Calculated properties

formula; symmetry; functional; elastic tensor component C44 [GPa]
Pb₃HgSTe₃; No. 156; PET-OMat-S (machine-learned potential); 7.16